HfWO4 (P4/nmm), (100) surface, 5.3 Å film
functional: DFT (r2SCAN)
mean distance to the nearest neighbour: 2.053 Å
distance between the film's outermost nuclei: 3.733 Å

Al2AsBi (I-42d), neutral As-on-Al antisite, 32-atom cell
functional: hybrid DFT (HSE06)
theoretical widest gap near the Fermi level: 0.334 eV
theoretical gap between filled and empty levels: 0.334 eV